Al(CH<sub>3</sub>)Br adsorbed on the Mo(110) surface
functional: rev-vdW-DF2
remark: this method missed its lab check; a bond is so stretched that an adsorbate may be little more than its pieces; some starts fell apart, so it may be short-lived
formation energy taking Al(s), HBr(g), CH<sub>4</sub>(g) and H<sub>2</sub>(g) as the reference states: -2.70 eV

Ru(dmbd) adsorbed on Ru(0001), dmbd: 2,3-dimethylbutadiene
functional: rev-vdW-DF2
remark: this method missed its lab check
formation energy with Ru(s), CH<sub>4</sub>(g) and H<sub>2</sub>(g) as reference states: 4.76 eV